## Ti₃Ir₂Pt, (101)-oriented slab, about 11 Å thick ({301} on the underlying tetragonal axes), with Co for the outermost Ir
GGA-PBEsol results
magnetization M: 0.05 Bohr magnetons per atom

## Ba₂RuO₂Se₂(010) (space group C2/m, #12), 8.0 Å film
r2SCAN+D3(BJ)-ATM results
magnetization M: 0.29 Bohr magnetons per atom

## FeZn₂(001) (space group I4₁/amd, #141), 16.3 Å film
GGA-PBEsol results
magnetization M: 0.71 Bohr magnetons per atom

## Pt₅Ag₆, (100)-oriented slab, about 9 Å thick ({211} on the underlying cubic axes), with Ni for the outermost Pt
HSE03 results
magnetization M: 0.19 Bohr magnetons per atom

## Rh₆CoPt₂ (space group C2/m, #12)
GGA-PBEsol results
magnetization M: 0.29 Bohr magnetons per atom

## Ru₂CoCuAl₄(110) (space group P4mm, #99), 10.5 Å film
GGA-PBEsol results
magnetization M: 0.02 Bohr magnetons per atom

## Mn₂Ge(101̄0) (space group P6₃/mmc, #194), 3.6 Å film
GGA-PBEsol results
magnetization M: 1.91 Bohr magnetons per atom

## VFePtPd (space group I4̄m2, #119)
vdW-DF2 results
remark: doubtful
magnetization M: 0.31 Bohr magnetons per atom

## UV₂O₆(112̄0) (space group P3̄1m, #162), 9.9 Å film
r²SCAN results
magnetization M: 0.44 Bohr magnetons per atom

## YZn2Ga, (10-10) film, about 7 Å thick (on the ordered crystal's own axes), with Gd for the outermost Y
PBEsol+U+SOC results
magnetization M: 0.91 Bohr magnetons per atom

## RbCrSe₂(112̄0) (space group R3m, #160), 5.7 Å film
BLYP results
magnetization M: 0.58 Bohr magnetons per atom

## Y₃MnAl₃Ge₂ (space group P6̄2m, #189)
GGA-PBEsol results
magnetization M: 0.18 Bohr magnetons per atom

## PdNiCu₂(101̄0) (space group R3̄m, #166), 4.5 Å film
r²SCAN results
magnetization M: 0.20 Bohr magnetons per atom

## Tl₄Cr₂F₂I₃Cl₃ (space group C2, #5)
HSE results
magnetization M: 0.57 Bohr magnetons per atom

## FeCoNi₃(110) (space group I4mm, #107), 5.2 Å film
HSE results
remark: doubtful: the cells may be in different spin or electronic states, so their differences needn't come from the stated change
magnetization M: 1.59 Bohr magnetons per atom

## CrPd₈(100) (space group I4/mmm, #139), 8.2 Å film
GGA-PBEsol results
remark: not the ground state
magnetization M: 0.29 Bohr magnetons per atom

## Sc₂Co₃Cu₄ (space group Fmmm, #69)
GGA-PBEsol results
magnetization M: 0.34 Bohr magnetons per atom

## RuIr₂Co₂, (0001)-oriented slab, about 10 Å thick (on the ordered crystal's own axes)
LDA results
magnetization M: 0.46 Bohr magnetons per atom

## GdRuSi (space group P4/nmm), (100) surface, 10.4 Å film
r²SCAN results
magnetization M: 2.54 Bohr magnetons per atom

## Pt₂NiCu₃(001) (space group I4₁/amd, #141), 5.5 Å film
r2SCAN+rVV10 results
remark: doubtful
magnetization M: 0.22 Bohr magnetons per atom

## CoPdNi2 (space group P4/mmm), (110) surface, 7.3 Å film
GGA-PBEsol results
magnetization M: 0.89 Bohr magnetons per atom

## Fe₂PtNi(100) (space group I4̄m2, #119), 3.7 Å film
GGA-PBEsol results
magnetization M: 1.81 Bohr magnetons per atom

## TlNiGaF6 (space group P312), (11-20) surface, 10.4 Å film
SOGGA results
magnetization M: 0.22 Bohr magnetons per atom

## EuCd2Sb2 (space group P-3m1), (0001) surface, 14.9 Å film
r²SCAN results
magnetization M: 1.40 Bohr magnetons per atom